First-principles data

* Ba2Pd4PtSn3 (P-4m2): r2SCAN meta-GGA electrons per atom (filled shells, Sn 5s) 1.5, band centre from the Fermi level (filled shells, Sn 5s) -7.42 eV, electrons per atom (filled shells, Sn 5p) 2.9, band centre from the Fermi level (filled shells, Sn 5p) -2.68 eV
* La2Mn2O3Se2 (I4/mmm): r2SCAN meta-GGA electrons per atom (filled shells, La 5d) 1.2, band centre from the valence band top (filled shells, La 5d) -3.95 eV, electrons per atom (filled shells, La 4f) 0.2, band centre from the valence band top (filled shells, La 4f) -3.10 eV, electrons per atom (filled shells, Mn 3d) 5.3, band centre from the valence band top (filled shells, Mn 3d) -3.15 eV
* C10H16BrN2O2S4Sb (P-1): r2SCAN+rVV10 electrons per atom (filled shells, Sb 5p) 2.1, band centre from the valence band top (filled shells, Sb 5p) -2.94 eV, electrons per atom (filled shells, C 2p) 2.7, band centre from the valence band top (filled shells, C 2p) -5.55 eV, electrons per atom (filled shells, O 2p) 4.5, band centre from the valence band top (filled shells, O 2p) -3.83 eV
* Ba6As2PTe (P21/c): r2SCAN+rVV10 electrons per atom (filled shells, Ba 5p) 6.0, band centre from the Fermi level (filled shells, Ba 5p) -14.39 eV, electrons per atom (filled shells, As 4s) 1.8, band centre from the Fermi level (filled shells, As 4s) -9.86 eV, electrons per atom (filled shells, As 4p) 4.9, band centre from the Fermi level (filled shells, As 4p) -1.84 eV
* manganese vanadium telluride (MnVTe3) (P21/m): r2SCAN+rVV10 electrons per atom (filled shells, Te 5p) 4.5, band centre from the Fermi level (filled shells, Te 5p) -3.01 eV
* ThB4O8 (C2/c): r2SCAN meta-GGA electrons per atom (filled shells, Th 6d) 1.3, band centre from the valence band top (filled shells, Th 6d) -3.15 eV, electrons per atom (filled shells, Th 5f) 0.6, band centre from the valence band top (filled shells, Th 5f) -2.02 eV, electrons per atom (filled shells, B 2p) 1.1, band centre from the valence band top (filled shells, B 2p) -5.89 eV
* o-P2O5: r2SCAN meta-GGA electrons per atom (filled shells, P 3p) 1.1, band centre from the valence band top (filled shells, P 3p) -5.72 eV, electrons per atom (filled shells, O 2p) 4.9, band centre from the valence band top (filled shells, O 2p) -2.86 eV
* Ac4NiAl3O12 (I4/mmm): r2SCAN+U electrons per atom (filled shells, Ac 5f) 0.4, band centre from the valence band top (filled shells, Ac 5f) -2.48 eV, electrons per atom (filled shells, O 2p) 4.9, band centre from the valence band top (filled shells, O 2p) -2.37 eV
* Ti2Pt2Cu2ZnAl (P-4m2): r2SCAN meta-GGA electrons per atom (filled shells, Zn 3d) 10, band centre from the Fermi level (filled shells, Zn 3d) -7.41 eV, electrons per atom (filled shells, Al 3p) 2.7, band centre from the Fermi level (filled shells, Al 3p) -3.74 eV
* Y2MnFeGe2C (Cm): r2SCAN meta-GGA electrons per atom (filled shells, Y 4d) 2.1, electrons per atom (filled shells, Mn 3d) 5.7, band centre from the Fermi level (filled shells, Mn 3d) -2.78 eV, electrons per atom (filled shells, Fe 3d) 6.7, band centre from the Fermi level (filled shells, Fe 3d) -2.59 eV, electrons per atom (filled shells, Ge 4s) 1.4
* Ca3Ir(CN)3 (P63/m): r2SCAN meta-GGA electrons per atom (filled shells, Ir 5d) 7.8, band centre from the valence band top (filled shells, Ir 5d) -3.57 eV, electrons per atom (filled shells, C 2p) 2.9, band centre from the valence band top (filled shells, C 2p) -6.03 eV, electrons per atom (filled shells, N 2p) 4.0, band centre from the valence band top (filled shells, N 2p) -5.19 eV
* La4SnSbO (Cmcm): r2SCAN+rVV10 electrons per atom (filled shells, O 2p) 4.7, band centre from the Fermi level (filled shells, O 2p) -5.10 eV
* Sr4RhCu3 intermetallic (Pmm2): r2SCAN meta-GGA electrons per atom (filled shells, Rh 4d) 9.0, band centre from the Fermi level (filled shells, Rh 4d) -1.62 eV, electrons per atom (filled shells, Cu 3d) 9.9, band centre from the Fermi level (filled shells, Cu 3d) -2.92 eV
* CaTiSb(PO4)3 (R3c): r2SCAN meta-GGA electrons per atom (filled shells, Ti 3d) 1.9, band centre from the valence band top (filled shells, Ti 3d) -4.30 eV, electrons per atom (filled shells, Sb 5s) 1.6, band centre from the valence band top (filled shells, Sb 5s) -5.63 eV, electrons per atom (filled shells, Sb 5p) 1.4, band centre from the valence band top (filled shells, Sb 5p) -4.45 eV
* MnCr2GeTe6 (R3): r2SCAN+rVV10 electrons per atom (filled shells, Ge 4p) 2.3, electrons per atom (filled shells, Te 5s) 1.8, band centre from the Fermi level (filled shells, Te 5s) -11.41 eV, electrons per atom (filled shells, Te 5p) 4.4, band centre from the Fermi level (filled shells, Te 5p) -2.94 eV
* C6H18Cl4N2Pd (P-1): r2SCAN+rVV10 electrons per atom (filled shells, C 2p) 3.0, band centre from the valence band top (filled shells, C 2p) -5.43 eV, electrons per atom (filled shells, Cl 3p) 5.5, band centre from the valence band top (filled shells, Cl 3p) -2.65 eV
* TaFeNi14 (P4/mmm): r2SCAN meta-GGA electrons per atom (filled shells, Ta 5d) 4.2, band centre from the Fermi level (filled shells, Ta 5d) -3.68 eV, electrons per atom (filled shells, Fe 3d) 6.5, band centre from the Fermi level (filled shells, Fe 3d) -3.76 eV, electrons per atom (filled shells, Ni 3d) 8.8, band centre from the Fermi level (filled shells, Ni 3d) -2.28 eV
* zirconium copper silicide (ZrCuSi) (P4/nmm): r2SCAN meta-GGA electrons per atom (filled shells, Zr 4d) 3.2, band centre from the Fermi level (filled shells, Zr 4d) -2.11 eV, electrons per atom (filled shells, Cu 3d) 9.7, band centre from the Fermi level (filled shells, Cu 3d) -3.76 eV, electrons per atom (filled shells, Si 3p) 3.3, band centre from the Fermi level (filled shells, Si 3p) -3.27 eV
* LaRh2Sn intermetallic (Pmmn): r2SCAN meta-GGA electrons per atom (filled shells, La 5d) 1.9, band centre from the Fermi level (filled shells, La 5d) -2.41 eV, electrons per atom (filled shells, La 4f) 0.2, band centre from the Fermi level (filled shells, La 4f) -1.66 eV, electrons per atom (filled shells, Rh 4d) 8.5, band centre from the Fermi level (filled shells, Rh 4d) -2.07 eV
* yttrium nickel phosphide (Y6Ni20P13) (P-6): r2SCAN meta-GGA electrons per atom (filled shells, Y 4d) 2.4, band centre from the Fermi level (filled shells, Y 4d) -3.28 eV, electrons per atom (filled shells, Ni 3d) 8.9, band centre from the Fermi level (filled shells, Ni 3d) -2.37 eV, electrons per atom (filled shells, P 3p) 3.9, band centre from the Fermi level (filled shells, P 3p) -4.99 eV
* YAgAu2 intermetallic (Pmmn): r2SCAN meta-GGA electrons per atom (filled shells, Y 4d) 2.2, band centre from the Fermi level (filled shells, Y 4d) -2.94 eV, electrons per atom (filled shells, Ag 4d) 9.8, band centre from the Fermi level (filled shells, Ag 4d) -4.86 eV, electrons per atom (filled shells, Au 5d) 9.7, band centre from the Fermi level (filled shells, Au 5d) -4.70 eV
* Ni9Al2Sb (P4/mmm): r2SCAN meta-GGA electrons per atom (filled shells, Sb 5p) 3.5, band centre from the Fermi level (filled shells, Sb 5p) -5.50 eV
* lanthanum zinc germanide (La3Zn3Ge) (Imm2): r2SCAN meta-GGA electrons per atom (filled shells, La 5d) 2.4, band centre from the Fermi level (filled shells, La 5d) -1.48 eV, electrons per atom (filled shells, La 4f) 0.1, band centre from the Fermi level (filled shells, La 4f) -1.15 eV, electrons per atom (filled shells, Zn 3d) 9.9, band centre from the Fermi level (filled shells, Zn 3d) -7.27 eV
* ZrMoC2 (R-3m): r2SCAN meta-GGA electrons per atom (filled shells, Zr 4d) 2.8, electrons per atom (filled shells, Mo 4d) 4.8, electrons per atom (filled shells, C 2p) 3.3, band centre from the Fermi level (filled shells, C 2p) -4.18 eV
* manganese ruthenium arsenide (MnRuAs) (P-62m): r2SCAN meta-GGA electrons per atom (filled shells, Mn 3d) 5.5, band centre from the Fermi level (filled shells, Mn 3d) -3.40 eV, electrons per atom (filled shells, Ru 4d) 7.5, band centre from the Fermi level (filled shells, Ru 4d) -2.71 eV, electrons per atom (filled shells, As 4s) 1.6, band centre from the Fermi level (filled shells, As 4s) -12.79 eV
* C13H13NOSe (P-1): r2SCAN+rVV10 electrons per atom (filled shells, N 2p) 3.1, band centre from the valence band top (filled shells, N 2p) -7.03 eV, electrons per atom (filled shells, Se 4p) 4.4, band centre from the valence band top (filled shells, Se 4p) -1.09 eV
* Nb5AlSn2 intermetallic (I4/mcm): r2SCAN meta-GGA electrons per atom (filled shells, Sn 5p) 2.8, band centre from the Fermi level (filled shells, Sn 5p) -3.24 eV
* BaFeRuP2 (I-4m2): r2SCAN meta-GGA electrons per atom (filled shells, P 3p) 3.9, band centre from the Fermi level (filled shells, P 3p) -4.17 eV
* Sr2LaSbO6 (R-3): r2SCAN meta-GGA electrons per atom (filled shells, La 5d) 1.3, band centre from the valence band top (filled shells, La 5d) -2.09 eV, electrons per atom (filled shells, La 4f) 0.3, band centre from the valence band top (filled shells, La 4f) -1.09 eV, electrons per atom (filled shells, Sb 5s) 0.7, band centre from the valence band top (filled shells, Sb 5s) -6.80 eV
* Mg4As3 (I-43d): r2SCAN meta-GGA electrons per atom (filled shells, As 4s) 1.8, band centre from the Fermi level (filled shells, As 4s) -10.41 eV, electrons per atom (filled shells, As 4p) 4.8, band centre from the Fermi level (filled shells, As 4p) -2.31 eV
* La3NiGa3Ge2 (P-62m): r2SCAN meta-GGA electrons per atom (filled shells, Ge 4p) 2.7, band centre from the Fermi level (filled shells, Ge 4p) -2.14 eV
* K3Na3VI8 (R-3m): r2SCAN+U+rVV10 electrons per atom (filled shells, K 3p) 6.0, band centre from the valence band top (filled shells, K 3p) -13.23 eV, electrons per atom (filled shells, V 3d) 3.6, band centre from the valence band top (filled shells, V 3d) -0.51 eV, electrons per atom (filled shells, I 5p) 5.7, band centre from the valence band top (filled shells, I 5p) -1.69 eV